Simulation summary

PBEsol+DMFT predicts that Co2Ga2Ge [P-3m1] has a largest lasting magnetic moment of any d shell in the paramagnetic regime of 0.148 μ_B, a largest instantaneous d-shell magnetic moment of 1.363 μ_B and a mass enhancement factor of 1.342.

OFR2 predicts that cubic BaPbSc4O8 [No. 216] has an electron band mass of 1.01 m_e.